MEAM (force field) predicts that Co2NiAl3 (P4/mmm) has a V/N of 12 Å3/atom.

r²SCAN predicts that Ca4FeNi2C5 (C2/m) (remark: not the ground state; doubtful) has a V/N of 16 Å3/atom.